DFT results

compound; space group; system; functional; surface energy σ [J/m²]
CsTlBa2V2O8; P2_1; (10-1) facet; DFT-r2SCAN; 0.40